crystal & case & theory & result \\
\hline
solid Os(C5Me5)H5 & molecular crystal, space group P21212, 4 formula units per primitive cell & rev-vdW-DF2 & d_avg(Os–C) 2.273 angstrom; min. intermol. C-H dist. 2.69 angstrom; min. intermol. H-H dist. 2.22 angstrom; min. intermol. C-C dist. 3.74 angstrom; min. intermol. Os-C dist. 4.26 angstrom \\
solid Os(C12H13)(C5Me5) (C12H13 has SMILES CC1(C)C=CC=C2C=CC=C[C-]21) & hypothetical P21/c molecular crystal with 4 formula units in the primitive cell, packing taken from the Ru analog & rev-vdW-DF2 & d_avg(Os–C) 2.216 angstrom; min. intermol. C-H dist. 2.68 angstrom; min. intermol. H-H dist. 2.30 angstrom; min. intermol. C-C dist. 3.48 angstrom \\